Q: What does r2SCAN meta-GGA give for PbNb6S16 (#38) (at 2 GPa)?
A: The first-shell Pb bond distance (max.) is 3.194 Å and the volume strain ε_V is -4.127 %.

Q: What does r2SCAN meta-GGA give for α-lead dioxide (#60) (-2.4% uniaxial strain along [100])?
A: The first-shell Pb bond distance (max.) is 2.229 Å and the average transverse strain is 1.123 %.